DFT results

- dissakisite CaLaMgAl2Si3O12(OH): r2SCAN volume 11 Å³/atom
- Cs2Pt3S4 (cesium platinum sulfide) [No. 69], positive charge carriers (holes): r2SCAN with spin–orbit coupling 600 K Seebeck coefficient when doped to 1e+18 carriers per cubic centimeter 722 μV K⁻¹, 600 K Seebeck coefficient when doped to 1e+19 carriers per cubic centimeter 524 μV K⁻¹, 600 K Seebeck coefficient when doped to 1e+20 carriers per cubic centimeter 327 μV K⁻¹, 600 K Seebeck coefficient when doped to 1e+21 carriers per cubic centimeter 139 μV K⁻¹